Simulation summary

SiHCl/Cu(111) by rev-vdW-DF2 → shortest interfacial Si–Cu bond, adsorbate Si to surface Cu 2.30 Å, d(Si–H) in the adsorbate 1.50 Å, d(Si–Cl) in the adsorbate 2.10 Å